tetragonal Ga2SiS (I-42d) by hybrid DFT (HSE06) -> electron Fermi-surface complexity factor calculated with the HSE06 hybrid functional 2.4, HSE06 electron effective mass along the lightest direction 0.43 m_e, largest principal electron effective mass (HSE06) 0.61 m_e, minimum vertical separation between the two lowest conduction bands near the CBM (HSE06) 0.00 eV, assured electron complexity factor (HSE06) 1.9, assured HSE06 electron DOS effective mass 0.65 m_e
HfTi2N2 (Immm) by r2SCAN+rVV10 -> bulk modulus K 217 GPa
cubic Cu3V4O12 (Im-3) by DFT (r2SCAN) -> width of the photon-energy range with indefinite permittivity 0.00 eV, C* (CIE L*C*h) 5, perceptual lightness L* 66, CIE a* 2, b* component in CIE L*a*b* color space 5, smallest principal plasma frequency ħω_p 1.92 eV
monoclinic Ba3Al2P4 (C2/c) by hybrid DFT (HSE06) -> calculated bandgap 1.8 eV
cubic ScHf6N8 (Fm-3m) by DFT (PBEsol) -> electron-phonon resistivity at 300 K 14 uOhm cm
ZnBeO2 (I-42d) by PBEsol, with the gap widened to HSE06's -> electronic dielectric constant with a scissor shift to the HSE06 band gap 3.4, ε_static (Eg widened to the HSE06 value) 8.5
orthorhombic CuSbS (Pnma) by r2SCAN+rVV10 -> mass density 5.44 g/cm^3, energy above the lowest-energy combination of other phases 49 meV per atom, cohesive energy 3.53 eV per atom
orthorhombic Tb2Rh3Sn5 (Cmc2_1) by DFT (r2SCAN) -> ΔHf -0.8 eV per atom
tetragonal AgAl3As2Se2 (P-4m2) by HSE06 with spin-orbit coupling where it matters, averaged at 300 K, over all directions -> ⟨mh*⟩ (HSE06) 0.92 m_e
hexagonal SrCuAs (P6_3/mmc) by hybrid DFT (HSE06) -> cell volume per atom 23 Å³/atom
rhombohedral Ti5Al2CN2 (R-3m) by DFT (r2SCAN) -> cell volume per atom 13 Å³/atom
monoclinic Ti5O2 (C2/c), (1 1 2)-oriented surface by DFT (r2SCAN) -> WF 3.9 eV